DFT results

With r2SCAN+rVV10, we obtain for the reaction Si-CH3 + HBr → Si-Br + CH4 of one molecule with one Si-CH3 bond in hydrogenated amorphous silicon carbonitride (SiCN:H) with 39% H (modelled as Si36N22C28H54) (at one 1.88 Å bond picked for a low transition state, with the attacked Si bonded to 1 N and 3 C, and the leaving C to 3 H and 1 Si at angles of 106°, 112° and 116° to the bond, in the product) (remark: the glass is a bond-switching model) a Bader charge of the attacked Si of 2.79 e and a Bader charge of the molecule's Br of -0.71 e.
With r2SCAN+rVV10, we obtain for the reaction Si-OH + NH3 → Si-NH2 + H2O of one molecule with one Si-OH bond in amorphous SiO₂ with one OH group per six Si atoms (Si₃₆O₇₅H₆ model) (at one 1.61 Å bond picked as typical, with the attacked Si bonded to 4 O, and the leaving O to 1 H and 1 Si at an angle of 125° to the bond, before the molecule comes) (remark: the glass is a bond-switching model) a Bader charge of the attacked Si of 3.27 e and a Bader charge of the leaving O of -1.47 e.
Calculations on the reaction Si-O + HF → Si-F + H-O of one molecule with one Si-O bond in methyl-terminated OSG (SiCOH) with Me/Si = 1.0 (Si₂₂C₂₂O₃₃H₆₆ cell) (at one 1.63 Å bond picked as typical, with the attacked Si bonded to 3 O and 1 C, and the leaving O to 2 Si at an angle of 133° to the bond, with the molecule beside it, before it reacts) with r2SCAN+rVV10 (remark: the glass is a bond-switching model) yield a Bader charge of the attacked Si of 3.14 e, a Bader charge of the leaving O of -1.63 e, a Bader charge of the molecule's F of -0.80 e and a Bader charge of the transferred H of 0.76 e.
Calculations on the reaction Si-C + HF → Si-F + H-C of one molecule with one Si-C bond in amorphous SiOCN with 11% H (modelled as Si40O40N18C10H14) (at one 1.84 Å bond picked as typical, with the attacked Si bonded to 1 O and 3 C, and the leaving C to 2 H and 2 Si at angles of 105°, 109° and 114° to the bond, with the molecule beside it, before it reacts) with r2SCAN+rVV10 (remark: the glass is a bond-switching model) yield a Bader charge of the attacked Si of 2.87 e, a Bader charge of the leaving C of -1.48 e, a Bader charge of the molecule's F of -0.81 e and a Bader charge of the transferred H of 0.74 e.